DFT results

compound  system  functional  remark  result
gaseous NiH(acac)  acac: acetylacetonate  PW6B95-D3(BJ)//ωB97X-D3(BJ)  the singlet is spin-contaminated, so the true gap may be twice this  energy of the singlet state with respect to the triplet state 25.4 kJ/mol
gaseous RhOCl(CO)  -  r2SCAN-D4//ωB97X-D3(BJ)  the singlet is spin-contaminated, so the true gap may be twice this  energy of the singlet state with respect to the triplet state 24.6 kJ/mol
gaseous Ru(C6H6)  -  ωB97M-V//ωB97X-V  the singlet is spin-contaminated, so the true gap may be twice this  energy of the singlet state with respect to the triplet state 33.9 kJ/mol
gaseous Ru(tfac)2  tfac: trifluoroacetylacetonato  ωB97M-V//PBE0-D3(BJ)  -  energy of the singlet state above the triplet state 53.7 kJ/mol
gaseous WBr4  -  ωB97M-V//ωB97X-D3(BJ)  the singlet is spin-contaminated, so the true gap may be twice this; strong spin-orbit coupling is left out  energy of the singlet state with respect to the triplet state 30.9 kJ/mol
gaseous Mo(SiH3)Cl3  -  r2SCAN-D4//ωB97X-D3(BJ)  the singlet is spin-contaminated, so the true gap may be twice this  energy of the singlet state with respect to the triplet state 38.7 kJ/mol
gaseous IrHCl2  -  PBE0-D3(BJ)//ωB97X-D3(BJ)  the singlet is spin-contaminated, so the true gap may be twice this; strong spin-orbit coupling is left out  energy of the singlet state with respect to the triplet state 20.8 kJ/mol
gaseous Co(CH3O)(CO)2  -  PBE0-D3(BJ)//ωB97X-D3(BJ)  the singlet is spin-contaminated, so the true gap may be twice this  energy of the singlet state with respect to the triplet state 32.9 kJ/mol
gaseous Mo(SiHCl2)Cl3  -  PW6B95-D3(BJ)//ωB97X-D3(BJ)  the singlet is spin-contaminated, so the true gap may be twice this  energy of the singlet state with respect to the triplet state 32.6 kJ/mol
gaseous CoCp(CO)(NH3)  -  ωB97M(2)//PBE0-D3(BJ)  a ground state's spin is unsure  energy of the singlet state above the triplet state -115.8 kJ/mol
gaseous Ni(NH2NH)(tmeda)Cl  tmeda: tetramethylethylenediamine  r2SCAN-D4//ωB97X-D3(BJ)  a ground state's spin is unsure  energy of the singlet state with respect to the triplet state -5.3 kJ/mol
gaseous Mo(SiH3O)(OH)F2  -  PW6B95-D3(BJ)//ωB97X-D3(BJ)  the singlet is spin-contaminated, so the true gap may be twice this  energy of the singlet state with respect to the triplet state 30.6 kJ/mol
gaseous RuO(tmm)(CO)2  tmm: trimethylenemethane  PW6B95-D3(BJ)//ωB97X-D3(BJ)  the singlet is spin-contaminated, so the true gap may be twice this; a species has a lower, rearranged form  energy of the singlet state with respect to the triplet state 32.1 kJ/mol
gaseous Ir(EtCp)(CO)  -  r2SCAN-D4//ωB97X-D3(BJ)  the singlet is spin-contaminated, so the true gap may be twice this; strong spin-orbit coupling is left out  energy of the singlet state with respect to the triplet state 9.1 kJ/mol
gaseous Mo(N(CH3)2)3(SiH3)  -  ωB97M-V//ωB97X-D3(BJ)  a ground state's spin is unsure  energy of the singlet state with respect to the triplet state 0.9 kJ/mol
gaseous Ir(EtCp)  -  ωB97M-V//ωB97X-D3(BJ)  strong spin-orbit coupling is left out  energy of the singlet state with respect to the triplet state 31.9 kJ/mol
gaseous Mo(HCOO)(OH)Cl2  -  r2SCAN-D4//ωB97X-D3(BJ)  the singlet is spin-contaminated, so the true gap may be twice this  energy of the singlet state with respect to the triplet state 43.1 kJ/mol
gaseous Co(acac)(C4H6)  C4H6: butadiene, acac: acetylacetonato  r2SCAN-D4//PBE0-D3(BJ)  a ground state's spin is unsure  energy of the singlet state above the triplet state 17.1 kJ/mol
gaseous PtF6  -  PW6B95-D3(BJ)//ωB97X-D3(BJ)  the singlet is spin-contaminated, so the true gap may be twice this; strong spin-orbit coupling is left out  energy of the singlet state with respect to the triplet state 15.6 kJ/mol
gaseous Ir(CH3)Cl2  -  ωB97M-V//ωB97X-D3(BJ)  the singlet is spin-contaminated, so the true gap may be twice this; strong spin-orbit coupling is left out  energy of the singlet state with respect to the triplet state 28.9 kJ/mol
gaseous Mo(SiH3)Br3  -  ωB97M-V//ωB97X-D3(BJ)  the singlet is spin-contaminated, so the true gap may be twice this  energy of the singlet state with respect to the triplet state 38.2 kJ/mol
gaseous MoBr3I  -  r2SCAN-D4//ωB97X-D3(BJ)  the singlet is spin-contaminated, so the true gap may be twice this  energy of the singlet state with respect to the triplet state 40.9 kJ/mol
gaseous Rh(SiH3)Cl2  -  PBE0-D3(BJ)//ωB97X-D3(BJ)  -  energy of the singlet state with respect to the triplet state 21.9 kJ/mol
gaseous Ni(SiH3)(acac)  acac: acetylacetonate  PW6B95-D3(BJ)//ωB97X-D3(BJ)  the singlet is spin-contaminated, so the true gap may be twice this  energy of the singlet state with respect to the triplet state 33.3 kJ/mol